First-principles data

DFT (r2SCAN) gives Sn on La's site in hexagonal La2O3 (P-3m1) (net spin 1 μB at charge -2 and 0 μB at charge -3) (remark: one charge is never the lowest (negative U); the same atoms are lower as another defect; such energies were too low in their lab check) a vertical defect-to-conduction-band transition energy, initial charge -3 of 1.52 eV.